r2SCAN meta-GGA predicts that Ti2Ru3Ni2Al3 (C2/m, No. 12) has an E_form of -0.75 eV per atom. rVV10 gives GaBNP (C2/m, No. 12) an E_form of -0.30 eV per atom. DFT (PBEsol) gives CdHg4STe4 (Imm2, No. 44) an E_form of -0.20 eV per atom. PET-OMat-S (machine-learned potential) gives RhNi3Si2 (Pmc21, No. 26) an E_form of -0.62 eV per atom. r2SCAN meta-GGA gives K3RbCd2Cl4Br4 (Amm2, No. 38) an E_form of -1.78 eV per atom. r2SCAN+rVV10 gives ZrNiGe (Pnma) an E_form of -0.85 eV per atom. HSE06 hybrid DFT gives ZnSiSbAs (I212121, No. 24) an E_form of -0.13 eV per atom. DFT (PBEsol) gives ZrTiCu (P4/nmm, No. 129) an E_form of -0.13 eV per atom.